Calculated properties

Task: estimate the SevenNet-0 (machine-learned potential) result for Hf2ZrSnSi4O16 (space group P-4m2).
Answer: modulus of rigidity (Hill average) 93.15 GPa, Hill Young's modulus EH 242.7 GPa, max. Γ phonon freq. (computed cell) 1015 cm⁻¹ and mixing enthalpy with respect to I-4m2 HfSnSi2O8 and I-4m2 HfZrSi2O8 -0.574 meV per atom

Q: What does PET-OMAD-S (machine-learned potential) give for MgAl2TiN4 (space group P-6m2)?
A: The modulus of rigidity (Hill average) is 87.22 GPa, the Hill Young's modulus EH is 226.4 GPa, the C11 is 323.9 GPa, the C12 is 229.8 GPa, the C13 is 70.91 GPa and the C33 is 319.8 GPa.

Task: estimate the DFT (PBE) result for In6SbAs2P3 (space group P31m, #157).
Answer: modulus of rigidity (Hill average) 25.39 GPa, Hill Young's modulus EH 65.20 GPa, max. Γ phonon freq. (computed cell) 292.1 cm⁻¹, mixing enthalpy with respect to P3m1 In2AsP and P3m1 In2SbP -0.440 meV per atom, Hill-averaged Poisson ratio 0.284 and Vickers hardness HV from an empirical formula 3.833 GPa

Task: estimate the PET-OMat-S (machine-learned potential) result for the yttrium aluminum gallium nitride Y2Al3GaN6 (space group P1, #1).
Answer: modulus of rigidity (Hill average) 74.86 GPa, Hill Young's modulus EH 194.1 GPa, max. Γ phonon freq. (computed cell) 713.7 cm⁻¹, mixing enthalpy with respect to Cmc21 YAl2N3 and Cmc21 YGa2N3 0.563 meV per atom, Hill-averaged Poisson ratio 0.296 and longitudinal acoustic velocity (polycrystalline average) 7.624 km/s